Sr3SnCl8 (I4/mmm) by r²SCAN+rVV10 => density 3.32 g/cm3, signed distance to the hull of all other phases (positive above) 23 meV/atom, cohesive energy (E$_{coh}$) 4.13 eV atom⁻¹